First-principles data

ordered YRe2Si0.5Ge0.5C in Amm2 (-3.6% biaxial strain in the (001) plane) was studied in r²SCAN, where its lattice parameter along the a axis equals 7.085 Å, its b-axis lattice constant equals 3.820 Å, its unit-cell edge length c equals 11.25 Å, its crystal density equals 11.43 g cm⁻³, its nearest-neighbor distance averaged over all atoms equals 2.183 Å and its shortest bond length from C to its first coordination sphere equals 1.936 Å.

Within r²SCAN, LiAc4HgGe2 in R-3m (+3% uniaxial strain along [0001]) is found to have a lattice parameter along the a axis of 5.538 Å, a unit-cell edge length c of 28.37 Å, a crystal density of 8.336 g cm⁻³, a nearest-neighbor distance averaged over all atoms of 3.359 Å, a shortest bond length from Ac to its first coordination sphere of 3.319 Å and a distance from actinium to the furthest atom in its first coordination sphere of 3.961 Å.